DFT results

BaCdZnO3 (C2/m, No. 12)
functional: HSE06 hybrid DFT
calculated direct band gap: 2.86 eV

RbNbO3 (R3m)
functional: HSE06 hybrid DFT
calculated direct band gap: 4.85 eV

corderoite (Hg3S2Cl2)
functional: HSE06 hybrid DFT
calculated direct band gap: 3.14 eV
experimental value: optical gap = 3.2 eV

Ba2SiSe4 (Pnma, No. 62)
functional: HSE06 hybrid DFT
calculated direct band gap: 3.10 eV

In2TeO6 (P321, No. 150)
functional: HSE06+D3
calculated direct band gap: 3.35 eV
density: 6.93 g/cm³
decomposition energy (negative if stable): -100 meV atom⁻¹

NaZn(CO3)(OH) (Pc, No. 7)
functional: r2SCAN meta-GGA
calculated direct band gap: 4.26 eV

Tl2ZnI4 (P21/m, No. 11)
functional: HSE06 hybrid DFT
calculated direct band gap: 3.54 eV

PtP2S6 (C2, No. 5)
functional: HSE06 hybrid DFT
calculated direct band gap: 2.09 eV

NbSBr (I-4m2, No. 119)
functional: HSE06 hybrid DFT
calculated direct band gap: 0.74 eV

Cs2TeO3 (P321)
functional: HSE06 hybrid DFT
calculated direct band gap: 4.87 eV

YCuSe2 (P3m1, No. 156)
functional: HSE06 hybrid DFT
calculated direct band gap: 2.50 eV

AlSbO4 (R32, No. 155)
functional: HSE06 hybrid DFT
calculated direct band gap: 3.74 eV